Calculated properties

Compound & Space group & System & Theory & Result \\
\hline
monoclinic Sn6Cu3Ir8Zr7Sc3Li4Sb4 & P2 & - & r2SCAN meta-GGA & E_f -0.81 eV/atom \\
tetragonal AlMnFe2 & I4/mmm & (110) facet & r2SCAN meta-GGA & E_vac − EF 4.26 eV \\